Computed values

Nb2Te in C2/m by DFT (r2SCAN) → mean ε2 of the transitions between bands from 800 to 2500 nm 34.9, mean absorption of a small sphere in water from 700 to 1350 nm 3.8 μm² per μm³, mean absorption of a small sphere in water from 400 to 700 nm 12.1 μm² per μm³
La10Bi8O27 in #1 by DFT (r2SCAN) → density 7.10 g/cm³, energy above competing phases 3 meV/atom, cohesive energy 5.65 eV/atom
CaZnAl3 in #107, (101)-oriented surface by DFT (r2SCAN) → surface energy 1.15 J/m2
PtCrSbO6 in #4, gap: own, wavelength: 589, thickness: 50 by r2SCAN+U with independent particles and r2SCAN+U's gap, at long wavelengths → long-wave refractive index by independent particles 2.53, long-wave birefringence by independent particles 0.187
NaZnSb in #129, (103)-oriented surface by DFT (r2SCAN) → work function 3.35 eV
Sc3Al5O12 in #230 by HSE06+D3 → electronic permittivity 3.51, lowest optical vibration at Γ 139 cm⁻¹, highest vibration at Γ, with the longitudinal shift 951 cm⁻¹
CaGe4O9 in #150 by G₀W₀@r2SCAN → electrons' onset of fast impact ionisation by G0W0 12.81 eV, holes' onset of fast impact ionisation by G0W0 17.2 eV, lifetime of electrons 15 eV above the conduction bottom by G0W0 2.93 fs, calculated band gap by G0W0, as the ionisation rates use it 6.09 eV
MgSb2Te4 in R-3m, (0001) surface by r2SCAN+rVV10 → surface energy 0.16 J/m2
TiV2O6 in #136 by r2SCAN+U → volume 10.0 Å³/atom
Na2Cu5Ge4O14 in #2 by r2SCAN+U → density 4.54 g/cm³, energy above competing phases 27 meV/atom
MgCdGe2As4 in I-4 by ensemble Monte Carlo (on r2SCAN's valleys corrected by HSE06) → mean velocity of electrons over their first 50 nm at 100 kV/cm 4.95 10⁷ cm/s, drift velocity of electrons at 100 kV/cm 0.56 10⁷ cm/s
Ti3SnN2 in #194, double counting: following, bands: r2scan, kelvin: 600, wavelength: 5000 by r2SCAN+DMFT at 600 K with no U on the anions → paramagnet's gap in DMFT's optics 0.0 eV, reflectance at 5000 nm by DMFT 90 %, absorption coefficient at 5000 nm by DMFT 35.5 per μm, weight of the conductivity under 0.5 eV by DMFT, as a share of the bands' 98 %, solar absorptance of a flat surface by DMFT 36.7 %, daylight transmittance of a metal's 10 nm film by DMFT 29 %
Y3As2Se in Immm by r2SCAN with the coupling to phonons → Sommerfeld coefficient γ in r2SCAN, with any correction for spin-orbit coupling 4.37 mJ/(mol K²)
AgZnInTe3 in Cm by r2SCAN+rVV10 → lattice thermal conductivity along a at 300 K by the Boltzmann equation in r2SCAN 2.29 W/(m K), lattice thermal conductivity along b at 300 K by the Boltzmann equation in r2SCAN 2.70 W/(m K), lattice thermal conductivity along c at 300 K by the Boltzmann equation in r2SCAN 2.16 W/(m K), free path beyond which half of the heat is carried at 300 K by the Boltzmann equation in r2SCAN 73.4 nm, mean lattice thermal conductivity with one isotope of each element at 300 K by the Boltzmann equation in r2SCAN 2.42 W/(m K), share of the heat-carrying phonons' scattering that is by four-phonon collisions at 300 K by the Boltzmann equation in r2SCAN 28.8 %
SrMnCl4 in P2/c by r2SCAN+U+rVV10 → magnetic moment 0.00 μB/atom
L12 MnZn3 by DFT (r2SCAN) → largest atomic moment 3.56 μB, magnetisation 0.00 T, size of the spin polarisation at Fermi level 0.00 %, lead of parallel spins over the best other order -39 meV per magnetic atom [expt.: MnZn3 (α): ordered moment = 2.5 μB (for Mn, neutron diffraction)]
β-GaS in #194 by derived from AMSET without the carriers' screening of phonons (r2SCAN's bands fitted to HSE06's, with spin-orbit coupling), and from the phonons' Boltzmann equation (r2SCAN+rVV10) → peak figure of merit with holes at 600 K for the lattice scaled from 300 K 0.032
Er4CdS2 in Cmcm by DFT (r2SCAN) (remark: 4f moments left out) → magnetic moment 0.00 μB/atom
AgAlSeS in #9 by hybrid DFT (HSE06) → calculated band gap 2.72 eV
NaInS2 in #166 by r2SCAN+rVV10 → lattice thermal conductivity along a at 300 K by the Boltzmann equation in r2SCAN 3.80 W/(m K), lattice thermal conductivity along b at 300 K by the Boltzmann equation in r2SCAN 3.80 W/(m K), lattice thermal conductivity along c at 300 K by the Boltzmann equation in r2SCAN 2.15 W/(m K), free path beyond which half of the heat is carried at 300 K by the Boltzmann equation in r2SCAN 12.3 nm, mean lattice thermal conductivity with one isotope of each element at 300 K by the Boltzmann equation in r2SCAN 3.25 W/(m K), share of the heat-carrying phonons' scattering that is by four-phonon collisions at 300 K by the Boltzmann equation in r2SCAN 9.0 %
Zr2Ta2C3 in R-3m by DFT (r2SCAN) → shear modulus 170 GPa, Young's modulus 413 GPa
α-WB, wavelength: 633, thickness: 10 by r2SCAN, from the optical spectrum → plasma energy of the free electrons 5.91 eV
Gd3GaO6 in #36 by DFT (r2SCAN) (remark: without LO-TO splitting) → highest zone-center phonon 663 cm-1
CsCoO2 in #14 by r2SCAN+U+rVV10 → volume 18.8 Å³/atom